{"compound": "hydroxylated m-HfO2(001) at a bridging OH coverage of 7.6 nm⁻²", "system": "Hf atom (bonded to 4 Cl, and to 3 O of the surface) of intact adsorbed HfCl4, adsorption density 0.95 nm⁻²", "method": "r2SCAN ΔSCF on r2SCAN+rVV10 geometries", "remark": "its lab check passed, but had no case like this; partly dissociated, with a bond stretched by over 18%; its calibration, in a metal, may not carry over; less sure for a transition metal in a compound", "binding energy Eb of the hafnium 4f7/2 level with respect to the vacuum level of the surface without adsorbates (calibrated to one measured line) [eV]": 21.97}